Calculated properties

According to r²SCAN-D4//ωB97X-D3(BJ), the gas-phase reaction TaBr2F3 + HF → TaBrF4 + HBr (remark: the same calculation in ωB97M-V missed its lab check on transition metals' reaction enthalpies) has a reaction enthalpy at 298 K of -37.6 kJ/mol.
According to ωB97M-V//ωB97X-D3(BJ), the gas-phase ligand exchange AlF3 + Si(CH3)3(N(CH3)2) → Al(N(CH3)2)F2 + SiF(CH3)3 (remark: not checked against measurements) has a reaction enthalpy at 298 K of -18.7 kJ/mol, a Gibbs energy of reaction at 100 °C and 1 bar of -19.5 kJ/mol, a Gibbs energy of reaction at 200 °C and 1 bar of -19.9 kJ/mol, a Gibbs energy of reaction at 300 °C and 1 bar of -20.4 kJ/mol and a Gibbs energy of reaction at 400 °C and 1 bar of -20.8 kJ/mol.
According to PBE0-D3(BJ)//ωB97X-D3(BJ), the gas-phase reaction WHCl4 + H2 → WH2Cl3 + HCl (remark: the same calculation in ωB97M-V missed its lab check on transition metals' reaction enthalpies; a structure keeps a stray imaginary mode; strong spin-orbit coupling is left out) has a reaction enthalpy at 298 K of 64.9 kJ/mol.
At the ωB97M-V//ωB97X-D3(BJ) level, the gas-phase reaction W(CH3)4(OH)2 + H2O → W(CH3)3(OH)3 + CH4 (remark: this method missed its lab check on transition metals' reaction enthalpies) shows a reaction enthalpy at 298 K of -120.5 kJ/mol, a Gibbs energy of reaction at 100 °C and 1 bar of -117.8 kJ/mol, a Gibbs energy of reaction at 200 °C and 1 bar of -116.9 kJ/mol, a Gibbs energy of reaction at 300 °C and 1 bar of -115.8 kJ/mol and a Gibbs energy of reaction at 400 °C and 1 bar of -114.7 kJ/mol.
At the r²SCAN-D4//ωB97X-D3(BJ) level, the gas-phase oxidative-addition reaction [Rh(acac)(CO)] + H2S → [RhH(acac)(SH)(CO)] (acac: acetylacetonate) (remark: the same calculation in ωB97M-V missed its lab check on transition metals' reaction enthalpies) shows a reaction enthalpy at 298 K of -143.1 kJ/mol.
According to PW6B95-D3(BJ)//ωB97X-D3(BJ), the gas-phase formation of Mo(SiCl3)F5 and SiCl3F from MoF6 and Si2Cl6 by silylation (remark: not checked against measurements) has a reaction enthalpy at 298 K of -60.7 kJ/mol.
At the PW6B95-D3(BJ)//ωB97X-D3(BJ) level, the gas-phase ligand exchange Rh(hfac)(CO)2 + SiH2Cl2 → RhH(CO)2 + SiHCl2OC(CF3)(CHC(CF3)(O)) (hfac: hexafluoroacetylacetonate) (remark: not checked against measurements) shows a reaction enthalpy at 298 K of 98.4 kJ/mol.
At the CCSD(T)//ωB97X-D3(BJ) level, the gas-phase reaction Ti(OH)2F2 + H2O → Ti(OH)3F + HF (remark: the same calculation in ωB97M-V missed its lab check on transition metals' reaction enthalpies) shows a reaction enthalpy at 298 K of 40.0 kJ/mol.
According to PW6B95-D3(BJ)//ωB97X-D3(BJ), the gas-phase reaction Ti(CH3O)I3 + CH3OH → Ti(CH3O)2I2 + HI (remark: the same calculation in ωB97M-V missed its lab check on transition metals' reaction enthalpies) has a reaction enthalpy at 298 K of -5.9 kJ/mol.
According to CCSD(T)//ωB97X-D3(BJ), the ligand redistribution SnCl4(g) + GeH4(g) → SnHCl3(g) + GeH3Cl(g) (remark: not checked against measurements) has a reaction enthalpy at 298 K of 8.1 kJ/mol.
At the PBE0-D3(BJ)//ωB97X-D3(BJ) level, the formation of Mo(OH)BrCl4 from MoOCl4 and HBr via gas-phase addition (remark: not checked against measurements) shows a reaction enthalpy at 298 K of 61.5 kJ/mol.
According to r²SCAN-D4//ωB97X-D3(BJ), the ligand redistribution RuOF4(g) + BCl3(g) → RuOClF3(g) + BCl2F(g) (remark: not checked against measurements) has a reaction enthalpy at 298 K of -95.7 kJ/mol.